Simulation summary

DFT-r2SCAN run on Nb3MoRu (space group #63) finished: unscreened plasma energy of the conduction electrons = 4.78 eV, lowest unscreened intraband plasma energy over electric-field directions = 4.09 eV, energy of the lowest plasmon mode = 10.83 eV, solar absorptance of an opaque sample = 35 %, visible light transmittance of a 10 nm film = 10 %, width of the hyperbolic region = 0.00 eV
DFT-r2SCAN run on Sr2Rh4ZnGa3 (space group #115) finished: unscreened plasma energy of the conduction electrons = 3.48 eV, lowest unscreened intraband plasma energy over electric-field directions = 2.80 eV, energy of the lowest plasmon mode = 12.48 eV, LSPR quality factor −ε′/ε″ (λ = 633 nm) = 0.30, solar absorptance of an opaque sample = 39 %, visible light transmittance of a 10 nm film = 28 %
DFT-r2SCAN run on LuNi4Au (space group F-43m) finished: unscreened plasma energy of the conduction electrons = 3.35 eV, LSPR quality factor −ε′/ε″ (λ = 633 nm) = 0.47, solar absorptance of an opaque sample = 36 %, visible light transmittance of a 10 nm film = 23 %, mean ε2 over 800–2500 nm (interband only, no Drude term) = 50
DFT-r2SCAN run on Ir6Zn5Si (space group #71) finished: unscreened plasma energy of the conduction electrons = 6.48 eV, lowest unscreened intraband plasma energy over electric-field directions = 6.21 eV, energy of the lowest plasmon mode = 20.17 eV, solar absorptance of an opaque sample = 38 %, visible light transmittance of a 10 nm film = 34 %, width of the hyperbolic region = 0.00 eV